Calculated properties

compound; case; method; remark; lg(r/s⁻¹) per free surface site, gas → TS, 1 Torr, 400 °C; lg(r/s⁻¹) per free surface site, gas → TS, 1 Torr, 600 °C; lg(r/s⁻¹) per free surface site, gas → TS, 1 Torr, 800 °C; lg(r/s⁻¹) per free surface site, gas → TS, 1 Torr, 1000 °C
H-covered Si(001)-(2×1) with unrebonded SB step edges, apart from the reacting sites; reaction SiHCl3(g) → SiHCl2* + Cl* (dissociative adsorption) at two neighbouring atoms of a step's edge (bare Si and bare Si), 4.73 nm² slab cell; transition-state theory on RPBE//r²SCAN+rVV10; "r2SCAN+rVV10 missed its lab check on barriers; a higher saddle may lie on the way; a spin crossing wasn't calculated"; -7.6; -5.6; -4.2; -3.3